DFT results

r2SCAN+rVV10 gives C16H13Br4N [P-1] a volume of 11.6 Å³ per atom.